DFT results

amorphous SiO2, reaction Si-O + H2O → Si-OH + H-O of one molecule with one Si-O bond, at one 1.62 Å bond picked as typical, with the attacked Si bonded to 4 O, and the leaving O to 2 Si at an angle of 128° to the bond, with the molecule beside it, before it reacts by r2SCAN+rVV10 (remark: a learned potential made the glass) => Bader effective charge of the Si being attacked 3.27 e, AIM charge on the departing oxygen atom -1.63 e, q_Bader(O of the molecule) -1.25 e, AIM charge on the hydrogen atom being transferred 0.62 e
a-SiC:H with 42 at.% H (modeled as Si40C44H60), reaction Si-CH3 + HCl → Si-Cl + CH4 of one molecule with one Si-CH3 bond, at one 1.88 Å bond picked for a low transition state and as typical, with the attacked Si bonded to 4 C, and the leaving C to 3 H and 1 Si at angles of 106°, 108° and 120° to the bond, with the molecule beside it, before it reacts by r2SCAN+rVV10 (remark: the glass is a bond-switching model) => Bader effective charge of the Si being attacked 2.78 e, AIM charge on the departing carbon atom -0.76 e, q_Bader(Cl of the molecule) -0.33 e, AIM charge on the hydrogen atom being transferred 0.31 e
porous OSG (SiCOH) with CH3/Si = 2/3 (Si27C18O45H54 cell), reaction Si-O + H2O → Si-OH + H-O of one molecule with one Si-O bond, once the molecule has reacted with one 1.61 Å bond between the attacked Si (bonded to 4 O) and the leaving O (bonded to 2 Si, bond angle 148°), selected for its low transition state by r2SCAN+rVV10 (remark: the glass is a bond-switching model) => Bader effective charge of the Si being attacked 3.26 e, AIM charge on the departing oxygen atom -1.50 e, q_Bader(O of the molecule) -1.48 e, AIM charge on the hydrogen atom being transferred 0.68 e
Si22C22O33H66 model of organosilicate glass (SiCOH) with a methyl-to-silicon ratio of 1, reaction Si-CH3 + HF → Si-F + CH4 of one molecule with one Si-CH3 bond, at the transition state for a single 1.86 Å bond selected for its low TS energy, attacked Si coordinated by 2 O and 2 C, leaving C by 3 H and 1 Si at 110°, 111° and 112° to that bond by r2SCAN+rVV10 (remark: the glass is a bond-switching model) => Bader effective charge of the Si being attacked 3.07 e, AIM charge on the departing carbon atom -0.67 e, q_Bader(F of the molecule) -0.79 e, AIM charge on the hydrogen atom being transferred 0.43 e
a-SiCN:H with 39 at.% H (modeled as Si36N22C28H54), reaction Si-CH3 + CH3OH → Si-OCH3 + CH4 of one molecule with one Si-CH3 bond, at one 1.86 Å bond picked for a low product, with the attacked Si bonded to 1 H, 2 N and 1 C, and the leaving C to 3 H and 1 Si at angles of 105°, 107° and 120° to the bond, with the molecule beside it, before it reacts by r2SCAN+rVV10 (remark: the glass is a bond-switching model) => Bader effective charge of the Si being attacked 2.90 e, AIM charge on the departing carbon atom -0.76 e, q_Bader(O of the molecule) -1.19 e, AIM charge on the hydrogen atom being transferred 0.61 e
Si2N2O with an amorphous structure, reaction Si-O + H2 → Si-H + H-O of one molecule with one Si-O bond, before reaction, with the molecule sitting by one 1.63 Å bond chosen for a low TS, where the attacked Si has bonds to 3 O and 1 N, and the leaving O to 2 Si with a bond angle of 120° by r2SCAN+rVV10 (remark: a learned potential made the glass) => Bader effective charge of the Si being attacked 3.19 e, AIM charge on the departing oxygen atom -1.63 e, net Bader charge on the reacting molecule's attacking H -0.03 e, AIM charge on the hydrogen atom being transferred 0.03 e